Calculated properties

According to HSE06, an Y-on-Zr antisite (Y_Zr) in Y4Zr3O12 (No. 2) (2i Wyckoff site with reduced coordinates (0.15, 0.6, 0.33)) has a (-/+) charge transition level above the VBM of 0.91 eV and a (-/+) charge transition level below the CBM of 4.91 eV.

According to r²SCAN, a neutral Pd vacancy in Pd3S (Cmcm) (site 8g at 0.19 0.35 0.25, Pd-rich) has an energy of formation with atoms fixed at their unrelaxed positions of 0.60 eV and a Δμ_tot of 0.0 Bohr magnetons.